Calculated properties

When the CH3NCH adsorbate on the Co/Si-terminated CoSi(100) facet is calculated with r2SCAN+rVV10//rev-vdW-DF2 (remark: the same calculation in rev-vdW-DF2 missed its lab check; the slab's lower magnetic state isn't used), the formation energy (against CH4(g), NH3(g) and H2(g)) is 2.03 eV.
We ran r2SCAN+rVV10 on the reaction Hf(MeCp)2Me(OMe) → Hf(MeCp)2(OMe)* + Me* (Hf(MeCp)2Me(OMe) = methoxo(methyl)bis(methylcyclopentadienyl)hafnium) at a full inhibitor layer of 3-hexyne (bound by hexyne → C6H9* + ½ H2; 3.2 per nm²), less one molecule per cell, on bare Ru(0001) (1.57 nm² cell) (remark: an unconfirmed saddle) and found that its reacting Hf-C distance at the transition state is 2.89 Å and its reacting C-Ru distance at the transition state is 2.32 Å.
When V_Ga in ZB GaAs (charge -2, spin 1/2, about C3v symmetry, nucleus: As with 4 Ga at 2.45 to 2.48 Å, 4.03 Å from the atom with the most spin, mean of 3 alike) is calculated with PBEsol on HSE06 geometries (remark: sensitive to the k-mesh), the quadrupole coupling eQVzz/h of ⁷⁵As is 6.31 MHz and the net spin on the atom (in its Voronoi cell) is 0.040 electrons.
We ran harmonic transition-state theory on RPBE//rev-vdW-DF2 on scission of SiHCH3* into SiCH3* and H* on the (100) face of the δ phase of Ni2Si terminated by Ni (axes b < a < c) and found that its log10 of the forward rate constant in s⁻¹ (200 °C) is 11.0, its log10 of the forward rate constant in s⁻¹ (300 °C) is 11.5, its log10 of the forward rate constant in s⁻¹ (400 °C) is 11.8 and its log10 of the backward rate constant in s⁻¹ (300 °C, per site at unit coverages) is 10.9.
We ran r2SCAN on a nearest-neighbor B_Si–N_Si pair in diamond cubic Si (charge 0, C3v symmetry, atom: the defect's B, with 3 Si as neighbours) and found that its single-atom (Einstein) wavenumber (stiffest axis, with all other atoms held) is 631 cm-1, its single-atom (Einstein) wavenumber (middle axis, with all other atoms held) is 629 cm-1 and its single-atom (Einstein) wavenumber (softest axis, with all other atoms held) is 368 cm-1.
We ran HISS on W_Hf in HfZrO4 [Pc] (net spin 3 μB at charge -1 and 2 μB at charge -2) (remark: one charge is never the lowest (negative U); the host also self-traps holes; such values missed their lab check) and found that its emission width at 0 K (hole capture at charge -2) is 0.52 eV.
When Zn_Si in sinoite (Si2N2O) (charge +1, spin 3/2, about C1 symmetry, nucleus: O with 1 Si at 1.58 Å and 1 Zn at 1.81 Å, 2.97 Å from the atom with the most spin) is calculated with r2SCAN on HSE06 geometries (remark: not fully relaxed), the quadrupole coupling eQVzz/h of ¹⁷O is -4.08 MHz and the net spin on the atom (in its Voronoi cell) is 0.081 electrons.
When the gas-phase ligand exchange Rh(CH2CHCHCH2)Cp + AlH3 → RhH(CH2CHCHCH2) + AlH2Cp is calculated with transition-state theory with Eckart tunneling on PW6B95-D3(BJ)//ωB97X-D3(BJ) (remark: not checked against measurements; in ωB97M-V at 300 °C it's limited by the products' separation, so only an upper bound; one step's saddle wasn't found in DFT), the log10 of the rate constant in cm³ molecule⁻¹ s⁻¹ (100 °C, high-pressure limit) is -27.5, the log10 of the rate constant in cm³ molecule⁻¹ s⁻¹ (200 °C, high-pressure limit) is -23.1, the log10 of the rate constant in cm³ molecule⁻¹ s⁻¹ (300 °C, high-pressure limit) is -20.2 and the log10 of the rate constant in cm³ molecule⁻¹ s⁻¹ (400 °C, high-pressure limit) is -18.2.
We ran PBEsol ΔSCF on r2SCAN+rVV10 geometries on a Cl atom (bonded to 3 Cu of the surface) of reacted MoOCl4 (split into Cl3MoO (on Cu) and Cl (on Cu)) on bare Cu(111) (coverage 1.14 per nm²) (remark: its lab check passed, but had no case like this; other products may be lower) and found that its core-level Cl 2p3/2 binding energy (from the Fermi level, calibrated to one measured line) is 198.30 eV.
When the gas-phase reaction HfCpCl3 + cyclo[OSiH2OSiH2OSiH2OSiH2] → Hf(OSiH2OSiH2OSiH2OSiH2Cl)CpCl2 (second reactant: a molecular model of a siloxane ring of four Si; surface modeled: silica) is calculated with PBE0-D3(BJ)//ωB97X-D3(BJ) (remark: not checked against measurements; part of the path wasn't followed, so the barrier may be higher), the transition-state enthalpy at 298 K (relative to the separated reactants, singlet path) is 52.7 kJ/mol.
When substitutional N on the O site in amorphous In-Ga-O (In:Ga = 2:1) (at an O site originally bonded to Ga at 1.90 Å, In at 2.03 Å, In at 2.18 Å) is calculated with HISS (remark: a learned potential made the glass; not checked against measurements, and a related check on crystals missed; a single hole may be bound too weakly; one site in one model), the effective correlation energy U is 0.51 eV.
We ran ωB97M-V//ωB97X-D3(BJ) on gaseous HfCp2(OH)2 (name: bis(cyclopentadienyl)dihydroxohafnium) and found that its change in the cation's energy on relaxing from the neutral's geometry is -0.55 eV.
We ran LDA on Li-Sc co-doped wurtzite ZnO with 25% Li and 25% Sc on the cation sites (stress-free, one quasi-random Zn24Li12Sc12O48 cell, single domain) (remark: the same calculation in r2SCAN+rVV10 missed its lab check; uncertain, as one strain is very soft) and found that its piezoelectric constant d33 is 148.0 pm/V, its piezoelectric constant d31 is -61.5 pm/V and its piezoelectric constant d15 is -5.8 pm/V.
When a Zn atom (bonded to 4 O; 3.15 Å from the defect) at interstitial H (charge -1; as H on metal; nearest metals In at 1.8 Å, Ga at 2.8 Å, In at 3.1 Å, In at 3.1 Å and Zn at 3.2 Å) in amorphous InGaZnO4 of low density (4.75 g/cm³) is calculated with LAK on r2SCAN geometries (remark: such values missed their lab check; a learned potential made the glass; usually not the lowest form at this charge), the quadrupole coupling C_Q of ⁶⁷Zn is -18.1 MHz.
When the removal of one fluorine atom from an isolated IrF(NH2) molecule to leave Ir(NH2) is calculated with PBE0-D3(BJ)//ωB97X-D3(BJ) (remark: not checked against measurements; a ground state's spin is unsure), the bond dissociation energy at 0 K is 4.64 eV.
When the reaction Mn* + 2 Cl* + 2 CO(g) → Mn vacancy + MnCl2(CO)2(g) at a top Mn atom (originally bonded to 5 Cl) on (10-14) surface of MnCl2 (1.58 nm² cell) is calculated with rev-vdW-DF2//r2SCAN+rVV10 (remark: not checked against measurements; another spin state is close in energy), the overall reaction energy per atom removed is 1.42 eV.
When the gas-phase dissociation SnMe3(Me-amd) → SnMe2(Me-amd) + CH3 (Me-amd: N,N'-dimethylacetamidinato) is calculated with B2GP-PLYP-D3(BJ)//ωB97X-D3(BJ) (remark: not checked against measurements), the bond dissociation energy at 0 K is 2.84 eV.
We ran r2SCAN-D4//PBE0-D3(BJ) on the gas-phase reaction Cu(acac)(C2Me2) → Cu(acac) + butyne (C2Me2: 2-butyne, acac: acetylacetonato, butyne: 2-butyne) (remark: this method missed its lab check) and found that its bond dissociation enthalpy at 298 K is 195.3 kJ/mol.
We ran rev-vdW-DF2 on H2 adsorbed on W(110), with half a layer of O in threefold hollows (2×1) (coverage 0.88 per nm², reacted: split into 2 × H (on W), 1 H-H bond opened) (remark: not checked against measurements; other products may be lower) and found that its reactive adsorption energy from the gas (negative if exothermic) is -0.90 eV.
We ran r2SCAN+rVV10 on Li single atom + 2 V_Se (adjacent, both top layer) in free-standing 1H-WSe2 monolayer (where it lands from below) and found that its Bader charge of Li is 0.90 e, its Hirshfeld moment of Li is 0.00 μB, its net spin moment is 1 μB and its shortest Li-Se distance is 2.47 Å.
When the aqueous-phase deprotonation step [VO(OH)2(H2O)2] → [VO(OH)3(H2O)]⁻ + H⁺ is calculated with ωB97M-V/SMD//B3LYP-D4 with no outer waters and a literature proton hydration energy (remark: this method missed its lab check; the method's mean absolute error on like measurements is 4.1 log units), the pKa at 25 °C is 5.5 and the standard Gibbs energy of reaction at 25 °C is 31.4 kJ/mol.
We ran rev-vdW-DF2 on the Rh cluster of 6 atoms on the hydroxylated α-Al2O3(0001) surface, with 15.3 bridging OH per nm² (unreacted with the surface) (remark: the same calculation in r2SCAN+rVV10 missed its lab check; the flat form isn't level) and found that its energy of the heaped or upright form less the flat-lying form is -2.44 eV.
When randomly placed Si atoms on Ta sites in TaN [Fm-3m] (5.8 per 100 lattice sites, or 12% of the Ta sites) is calculated with PBEsol (remark: the perfect host distorts too; many defects may have changed form on relaxing), the density is 14.2 g/cm³ and the volume change from the perfect crystal with as many sites (uncertain by 0.5 points or more) is -1.3 %.
When gaseous Ir(SiH3)(CO)2 (name: dicarbonyl(silyl)iridium) is calculated with ωB97M-V without VV10//ωB97X-D3(BJ), the dipole moment is 1.93 D.
We ran r2SCAN+rVV10 with HSE06 band edges on Zr on Zn's site in ZnTe [F-43m] (in the growth that favours it most, with chemical potentials relative to the elements of -1.23 eV for Zr and -0.08 eV for Zn) (remark: not checked against measurements) and found that its formation energy with Fermi level at valence band top (charge -4) is 12.16 eV and its formation energy with Fermi level in mid gap is 2.13 eV.
We ran LAK ΔSCF on r2SCAN geometries on an In atom (with a share of the trapped electrons; neighbours O at 2.08, 2.10 and 2.10 Å; nearest metal In at 2.83 Å; 3.16 Å from the defect) at an O vacancy holding one H (charge -1; as H on metal; the missing O was bonded to 2 In and 1 Ga; nearest metals Ga at 1.7 Å, In at 2.3 Å, In at 2.4 Å, Ga at 3.1 Å and In at 3.2 Å) in non-crystalline In-Ga oxide of metal composition In:Ga = 1:1 (remark: not checked against measurements; a learned potential made the glass; metals trap two of the electrons, and in HSE06 such forms are almost never as stable as charge +1; without the cell's charged background, about 0.2 eV higher per unit of positive charge) and found that its core-level In 3d binding-energy shift (relative to its element's mean in the defect-free film) is -0.35 eV.
When the reaction O-H* + O-Si(SiCl3)Cl2* → (O)2Si(SiCl3)Cl* + HCl (later ligand exchange; following O-H* + Si2Cl6 → O-Si(SiCl3)Cl2* + HCl; the grafted Si is bonded to one O of the surface; SiCl3 = trichlorosilyl) on amorphous SiO2 with a surface OH concentration of 4.1 per nm² (1.45 nm² cell) is calculated with transition-state theory on r2SCAN+rVV10 (remark: this method missed its lab check on barriers; may be largely strain; one patch of a glass that a learned potential made), the log10 of the rate constant of crossing the barrier in s⁻¹ (100 °C) is -9.9, the log10 of the rate constant of crossing the barrier in s⁻¹ (200 °C) is -5.4, the log10 of the rate constant of crossing the barrier in s⁻¹ (300 °C) is -2.4 and the log10 of the rate constant of crossing the barrier in s⁻¹ (400 °C) is -0.3.
We ran B3LYP-D4/C-PCM on the third transition state in the aqueous cleavage of the Si-O bond of Si(OH)3-OSiH3 (a cluster model of SiO2) by water (helped by H2SO4) (3 further explicit waters, etchant at 1 mol/L, its parts already together, associative path; at this point: Si-O breaks) and found that its Si-O distance (bond to the leaving group) is 2.162 Å and its magnitude of the imaginary frequency is 105 cm-1.
When gaseous RhBr (name: rhodium monobromide) is calculated with ωB97M-V without VV10//ωB97X-D3(BJ) (remark: not checked against measurements), the mean static electronic polarizability is 9.38 Å³.
We ran rev-vdW-DF2 on CNC(CH2)NC adsorbed on Rh(111) and found that its shortest bond from adsorbate C to surface Rh is 2.02 Å, its longest C-N bond length within the adsorbate is 1.39 Å, its C-C bond length within the adsorbate is 1.36 Å and its C-H bond length within the adsorbate is 1.09 Å.
When a C dangling bond (backed by three Si) near the interface of SiO2 on the polar faces of 4H-SiC (model 4) (0.8 Å into the 4H-SiC from interface 2, the C face, (000-1), of 4H-SiC against SiO2, total charge 0, reaction: C• + H2 → C-H + H) is calculated with HSE06 (remark: one path at one site in one model; the products have a lower arrangement; this method missed its lab check), the energy of the final state relative to the neutral dangling bond alone and H2 in the gas is 0.60 eV.
We ran r2SCAN+rVV10//rev-vdW-DF2 on C2H6 adsorbed on Al-terminated θ-CuAl2(001) (remark: the same calculation in rev-vdW-DF2 missed its lab check on binding energies) and found that its harmonic free energy of adsorption at 10 Pa (200 °C) is 0.72 eV, its harmonic free energy of adsorption at 10 Pa (300 °C) is 0.90 eV and its harmonic free energy of adsorption at 10 Pa (400 °C) is 1.07 eV.